Calculated properties

When a Ga atom (bonded to 5 O at 1.82 to 2.10 Å) in amorphous Ga-Zn mixed oxide with a molar Ga-to-Zn ratio of 2:1 (defect-free, quenched sample 3) is calculated with LAK on r2SCAN geometries (remark: such values missed their lab check; a learned potential made the glass; the sign means little, as η is near 1), the C_Q (e²qQ/h) of ⁷¹Ga is 15.7 MHz. We ran ωB97X-D3(BJ) on the product complex of the gas-phase protolysis Ir(cod)Cp + HI → Ir(cod)I + CpH (singlet; cod: 1,5-cyclooctadiene) and found that its Ir–C distance (bond broken in the reaction) is 2.17 Å, its Ir-C Mayer bond order (bond broken by the reaction) is 2.30, its H–I distance (bond broken in the reaction) is 2.76 Å, its H-I Mayer bond order (bond broken by the reaction) is 0.00, its r_Ir–I (bond formed during the reaction) is 2.70 Å and its Ir-I Mayer bond order (bond formed by the reaction) is 0.75. When the reaction in which H2O2 oxidises the Ge–Ge bond of the germanium model fragment Ge(GeH3)(OH)F-GeH3 in an aqueous medium (3 further explicit waters, etchant at 1 mol/L, multistep oxidation) is calculated with LC-ωPBE-D3(BJ)/SMD//B3LYP-D4 (remark: this method missed its lab check), the free energy of the pre-reaction complex with respect to the isolated reactants at 25 °C is 20.4 kJ mol⁻¹, the ΔG_TS1 vs. isolated reactants (Ge–O bond making plus 2 H transfers, T = 25 °C) is 67.6 kJ mol⁻¹, the Gibbs free energy change for forming the intermediate adduct from the separated reactants at 25 °C is 68.1 kJ mol⁻¹, the ΔG(TS2) vs. separated reactants (Ge–O forming, Ge–Ge and O–O breaking, 25 °C) is 139.6 kJ mol⁻¹ and the Gibbs free energy change from the separated reactants to the product complex at 25 °C is -359.5 kJ mol⁻¹. We ran r2SCAN meta-GGA on yttrium in place of an copper atom in amorphous Cu50Ta50 (mean over sites) (remark: a learned potential made the glass) and found that its Y Bader charge is 1.31 e, its Bader volume of Y is 14.2 Å3, its magnetic moment of Y is 0 μB and its shortest interatomic distance from Y is 2.59 Å. We ran r2SCAN on r2SCAN+rVV10 geometries on a Co atom (in C5H5Co; bonded to 5 C, and to 3 O of the surface) of the adsorbed product of the step O-H* + CoCp2 → O-Co(C5H5)* + CpH on hydroxylated α-Al2O3(0001) surface with 15.3 bridging OH groups per nm² (coverage 0.73 per nm²) (remark: the program warned about the relaxation's electronic state; the product may have lower forms) and found that its ground-state Bader charge of Co is 1.17 e and its local spin moment m_s(Co) in the ground state is 2.54 μB. When 4 Mg atoms clustered on an α-cristobalite SiO2(101) surface having 4.9 single surface hydroxyls (one OH per Si) per nm² (lowest form found, unreacted with the surface) is calculated with DFT (PBEsol) (remark: the same calculation in r2SCAN+rVV10 missed its lab check; may include a change of the surface itself), the ΔE for detaching one adatom to infinite separation on the surface is 1.22 eV. When an added Al atom (bonded to 3 O at 1.90 to 2.03 Å and 1 Al at 2.69 Å; 1.3 Å into the monoclinic HfO2 from the interface) at an O vacancy with 2 Al in place of 2 Hf beside it (charge -2; 1.3 Å into the monoclinic HfO2 from the interface) in a stack of monoclinic HfO2(001) film on an amorphous SiO2 substrate is calculated with HSE06 ΔSCF (remark: atoms' shifts narrowly missed their lab check; one small model of the interface; includes a wider rearrangement of the stack), the core-level Al 2p binding energy (from the valence band maximum of monoclinic HfO2, calibrated to one measured line) is 70.27 eV. We ran optB88-vdW//rev-vdW-DF2 on the reaction N2O* → N2* + O* on Rh(111) precovered with 1.3 hfac per nm² (1.57 nm² cell, hfac: hexafluoroacetylacetonate) (remark: the same calculation in rev-vdW-DF2 missed its lab check on clean surfaces' barriers) and found that its intrinsic activation energy of the surface step, from the adsorbed reactant is 0.07 eV, its E_a,rev (from separately adsorbed products) is 2.76 eV and its E_TS relative to the gas-phase reactant is -0.50 eV. When an ordered alloy with C substituting for 1 of 8 In atoms in indium(III) phosphide in F-43m, cubic (neutral In7CP8 cell of symmetry R3m, in tension along [111], other stresses relaxed) is calculated with r2SCAN meta-GGA (remark: the cell distorts with no load, and only one orientation of that was followed), the volume strain ε_V in tension at ε = 1% is 0.5 %, the volume strain ε_V in tension at ε = 2.5% is 1.4 %, the volume strain ε_V in tension at ε = 5% is 2.9 %, the volume strain ε_V in tension at ε = 7.5% is 4.6 %, the volume strain ε_V in tension at ε = 10% is 6.4 % and the volume strain ε_V in tension at ε = 12.5% is 8.3 %. We ran B3LYP-D4/C-PCM on the fourth transition state in the aqueous oxidation of the Ge-Si bond of Ge(OH)3-SiH3 (a cluster model of SiGe) by H2O2 with HCl (3 further explicit waters, etchant at 1 mol/L, its parts already together, multistep oxidation; at this point: Ge-O forms, O-O breaks and 2 H transfers) and found that its d(Ge–Si) for the bond to the leaving group is 4.719 Å, its magnitude of the imaginary vibrational frequency is 453 cm^-1, its Ge-O distance (forming bond) is 2.261 Å and its attack angle relative to the bond to the leaving group is 17 deg. When a surface Mo atom (bonded to 10 Mo, and to Cl of the adsorbate; level with the adsorbate-free surface's top heavy atom; one of 2 alike) beside intact adsorbed AlMeCl2 on clean Mo(110) surface (coverage 0.89 per nm²) is calculated with r2SCAN on r2SCAN+rVV10 geometries (remark: at best metastable, as a reacted form is lower), the ground-state Bader charge of Mo is 0.15 e, the Bader charge of Mo with the core hole (hole charge included) is -0.28 e and the difference between the highest and lowest initial-state Mo 3d5/2 shifts of like atoms is 0.07 eV. We ran DFT-LDA on a rutile TiO2 supercell (16 formula units) with 1 Dy and 1 Ta substituting for Ti atoms (lowest arrangement found, stress-free, space group Cm, the ideal rutile cell's axes a ≤ b, single domain at 0 K and fixed strain) (remark: the same calculation in r2SCAN+rVV10 missed its lab check; the rutile cell can't hold a distortion that may lower it; a very soft mode makes the permittivity uncertain along one axis; functionals disagree on how polar it is; the cell is polar, so this may be a frozen ferroelectric's response; undoped rutile TiO2 comes out much too soft) and found that its lowest principal static dielectric constant is 191, its second-largest principal static dielectric constant is 483 and its largest principal zero-frequency dielectric constant is 1420. We ran RPBE on a lone Ag ad-atom directly on ZrN(100), with no layer in between (remark: the same calculation in r2SCAN+rVV10 missed its lab check on barriers; the program warned about an electronic state) and found that its activation energy for adatom hopping along the easiest direction is 0.016 eV. We ran HSE06 on r2SCAN+rVV10 geometries on polar orthorhombic (Pca21) Hf0.5Zr0.5O2 with Ca on 6.25% of the cation sites and compensating vacancies on 3.12% of the O sites ((001) film at +2% biaxial strain, one quasi-random Hf15Zr15Ca2O62 cell, uniform polarization reversal through the tetragonal structure) (remark: not checked against measurements; the tetragonal structure is distorted; the reversed state isn't stable) and found that its barrier height to the tetragonal (t) phase is 27.1 meV per formula unit. We ran optB86b-vdW on r2SCAN geometries on vacancy-mediated migration of Pd in Mo3Al in Pm-3n, cubic (on Mo's site, paired with a vacancy of Mo) (remark: the same calculation in r2SCAN missed its lab check; an upper bound) and found that its activation energy of diffusion at a fixed vacancy concentration is 2.31 eV. We ran LAK + Landauer transport on nickel replacing aluminum at a Σ9 (221)/[1-10] symmetrical tilt grain boundary in RuAl with the CsCl structure (3.75 solute atoms per nm²) (remark: the same calculation in r2SCAN missed its lab check on pure metals' clean boundaries; may not be converged) and found that its Δγ_GB (specific resistance change from the clean GB) is 0.537 fΩ m², its area-normalized resistance is 1.44 fΩ m², its average electron reflection coefficient is 66.4 % and its areal Landauer conductance is 0.4621 ×10¹⁵ S/m². When a C atom (bonded to 3 H and C) of intact adsorbed EtSH on clean Ta(110) surface (coverage 0.81 per nm²) is calculated with r2SCAN ΔSCF on r2SCAN+rVV10 geometries (remark: not checked against measurements; at best metastable, as a reacted form is lower), the initial-state part of the C 1s shift (relative to C bonded to 3 H and C in gaseous EtSH, after adding the adsorbate-free surface's work function) is 1.13 eV. We ran r2SCAN molecular dynamics on one impact of a neutral 50 eV Ar atom on Si(111) surface terminated by one H per top-layer Si, after replacement of 7.8 per nm² of the H by Cl (incident along the normal, on a line that passes 1.72 Å from Cl 2.1 Å above the top and 1.72 Å from Si at the top, slab at 0 K, depths below the host's highest atom, negative above it) (remark: one trajectory, not a mean) and found that its kinetic energy of the projectile at t = 27.2 fs is 39.63 eV, its kinetic energy of the projectile at t = 31.9 fs is 38.14 eV, its kinetic energy of the projectile at t = 61.5 fs is 13.56 eV, its kinetic energy of the projectile at t = 161.5 fs is 1.53 eV, its kinetic energy of the projectile at t = 368.5 fs is 0.23 eV and its kinetic energy of the projectile at t = 614.5 fs is 0.50 eV. We ran ωB97M-V//ωB97X-D3(BJ) on the product complex of the gas-phase ligand exchange Rh(acac)(cod) + AlH(CH3)2 → RhH(cod) + Al(acac)(CH3)2 (singlet; acac: acetylacetonate, cod: 1,5-cyclooctadiene) (remark: not checked against measurements) and found that its enthalpy minus the summed enthalpies of the isolated reactants, all at 298 K is -221.0 kJ mol⁻¹. We ran G0W0@ωB97X-D3(BJ)//ωB97X-D3(BJ) on gaseous C(OH)2 (name: dihydroxocarbon) and found that its binding energy of occupied level 1 counted down from the HOMO, degenerate levels counted once is 9.9 eV, its binding energy of occupied level 2 counted down from the HOMO, degenerate levels counted once is 13.1 eV, its binding energy of occupied level 3 counted down from the HOMO, degenerate levels counted once is 15.8 eV, its binding energy of occupied level 4 counted down from the HOMO, degenerate levels counted once is 15.8 eV, its binding energy of occupied level 5 counted down from the HOMO, degenerate levels counted once is 17.4 eV and its binding energy of occupied level 6 counted down from the HOMO, degenerate levels counted once is 18.1 eV. We ran PBEsol ΔSCF on r2SCAN+rVV10 geometries on a surface Si atom (bonded to Si and 2 Ge, and to In of the adsorbate; 1.9 Å below the adsorbate-free surface's top heavy atom) beside reacted InMe3 (split into CH3ClIn (with Cl from the slab, on Si) and C2H6 (with no bond to the surface)) on dimerized (100) surface of Si0.5Ge0.5 with (2×1) periodicity and one chlorine atom adsorbed on each dimer atom (coverage 0.82 per nm²) (remark: its lab check passed, but had no case like this; one random arrangement of the alloy; other products may be lower) and found that its Si 2p3/2 core ionization energy (relative to the vacuum level of the surface with no adsorbate, calibrated using one experimental peak) is 105.20 eV and its Si 2p3/2 CLS relative to the substrate component is -0.16 eV. We ran PBEsol on HSE06 geometries on a substitutional La impurity at the Hf site neighboring a substitutional Nb impurity at the Hf site in baddeleyite-type hafnium dioxide (charge +1, spin 1/2, about C1 symmetry, nucleus: Hf with 7 O at 2.02 to 2.50 Å, 2.5 Å from the atom with the most spin) (remark: the isotropic part lacks core polarization) and found that its isotropic hyperfine coupling constant of ¹⁷⁷Hf is -14.0 MHz and its axial part (A∥ − A_iso)/2 of the ¹⁷⁷Hf hyperfine tensor is -0.65 MHz. We ran a mean-field microkinetic model on RPBE//rev-vdW-DF2 (worse than guessing on published processes) on tungsten thermal ALD on the W(110) surface by alternating WBr5 and N2H4 pulses (doses: 10 Pa for 2 s then 100 Pa for 10 s, with 5 s purges) (remark: this model missed its lab check; saturation is unsure, as dense layers rebuild the surface; etching; that may be false, as this functional puts deposition too far uphill; etching may be this functional's error) and found that its net GPC (W, 400 °C) is -1.4 atoms/nm². We ran harmonic transition-state theory on rev-vdW-DF2 on the conversion of adsorbed Ir(acac)3 into adsorbed Ir(acac)2 plus adsorbed acac on Ir(211) covered beforehand with 5.5 NH per nm² (1.82 nm² cell, acac: acetylacetonate) (remark: this method missed its lab check on clean surfaces' barriers; the layer rearranges into a higher form than its reference, and a lower one may exist; the search may have missed a lower arrangement of the layer; DFT didn't follow the whole path; may be too fast, as any rise to the separated fragments isn't counted) and found that its lg(k_fwd/s⁻¹) at 200 °C is -6.5, its lg(k_fwd/s⁻¹) at 300 °C is -2.8, its lg(k_fwd/s⁻¹) at 400 °C is -0.3 and its base-10 logarithm of the reaction probability per incident gas molecule at 300 °C, if not blocked by the layer is -13.2.